isolated neutral B–Te atom pair, lowest-energy electronic solution found, vs. two non-interacting atoms by scalar-relativistic Hartree-Fock (remark: not checked against measurements) => interaction potential at an internuclear distance of 1 Å 55.76 eV, interaction potential at an internuclear distance of 1.1 Å 36.65 eV, interaction potential at an internuclear distance of 1.2 Å 23.29 eV, interaction potential at an internuclear distance of 1.3 Å 13.95 eV, interaction potential at an internuclear distance of 1.4 Å 7.556 eV, interaction potential at an internuclear distance of 1.5 Å 3.321 eV
isolated neutral Nb–Ta atom pair, lowest-energy electronic solution found, vs. two non-interacting atoms by scalar-relativistic Hartree-Fock (remark: not checked against measurements) => interaction potential at an internuclear distance of 0.35 Å 10051.0 eV, interaction potential at an internuclear distance of 0.4 Å 6894.7 eV, interaction potential at an internuclear distance of 0.45 Å 4837.2 eV, interaction potential at an internuclear distance of 0.5 Å 3406.8 eV, interaction potential at an internuclear distance of 0.6 Å 1786.3 eV, interaction potential at an internuclear distance of 0.7 Å 1016.0 eV
an isolated pair of neutral Se and Re atoms, lowest electronic state found, relative to the separate atoms by scalar-relativistic r2SCAN (remark: not checked against measurements; lacks spin-orbit coupling, which matters here) => interaction potential at an internuclear distance of 1 Å 198.8 eV, interaction potential at an internuclear distance of 1.1 Å 125.4 eV, interaction potential at an internuclear distance of 1.2 Å 79.57 eV, interaction potential at an internuclear distance of 1.3 Å 49.85 eV, interaction potential at an internuclear distance of 1.4 Å 30.13 eV, interaction potential at an internuclear distance of 1.5 Å 17.38 eV
isolated neutral C–Lu atom pair, lowest-energy electronic solution found, vs. two non-interacting atoms by scalar-relativistic ωB97M-V (remark: not checked against measurements) => interaction potential at an internuclear distance of 0.2 Å 6871.5 eV, interaction potential at an internuclear distance of 0.25 Å 4165.4 eV, interaction potential at an internuclear distance of 0.3 Å 2707.9 eV, interaction potential at an internuclear distance of 0.35 Å 1828.5 eV, interaction potential at an internuclear distance of 0.4 Å 1263.7 eV, interaction potential at an internuclear distance of 0.45 Å 894.3 eV
isolated neutral H–Cl atom pair, lowest-energy electronic solution found, vs. two non-interacting atoms by scalar-relativistic r2SCAN (remark: not checked against measurements) => interaction potential at an internuclear distance of 0.25 Å 285.5 eV, interaction potential at an internuclear distance of 0.3 Å 202.4 eV, interaction potential at an internuclear distance of 0.35 Å 148.0 eV, interaction potential at an internuclear distance of 0.4 Å 109.4 eV, interaction potential at an internuclear distance of 0.45 Å 80.95 eV, interaction potential at an internuclear distance of 0.5 Å 59.57 eV
isolated neutral Mn–Br atom pair, lowest-energy electronic solution found, vs. two non-interacting atoms by scalar-relativistic PBE0 (remark: not checked against measurements) => interaction potential at an internuclear distance of 1.2 Å 45.39 eV, interaction potential at an internuclear distance of 1.3 Å 28.51 eV, interaction potential at an internuclear distance of 1.4 Å 17.55 eV, interaction potential at an internuclear distance of 1.5 Å 10.31 eV, interaction potential at an internuclear distance of 1.6 Å 5.504 eV, interaction potential at an internuclear distance of 1.8 Å 0.282 eV
isolated neutral V–Sb atom pair, lowest-energy electronic solution found, vs. two non-interacting atoms by scalar-relativistic Hartree-Fock (remark: not checked against measurements) => interaction potential at an internuclear distance of 2 Å 3.874 eV, interaction potential at an internuclear distance of 2.2 Å 1.595 eV, interaction potential at an internuclear distance of 2.4 Å 0.313 eV
an isolated pair of neutral Mg and Ni atoms, lowest electronic state found, relative to the separate atoms by scalar-relativistic Hartree-Fock (remark: not checked against measurements) => interaction potential at an internuclear distance of 1 Å 55.14 eV, interaction potential at an internuclear distance of 1.1 Å 35.38 eV, interaction potential at an internuclear distance of 1.2 Å 23.76 eV, interaction potential at an internuclear distance of 1.3 Å 16.75 eV, interaction potential at an internuclear distance of 1.4 Å 12.35 eV, interaction potential at an internuclear distance of 1.5 Å 9.022 eV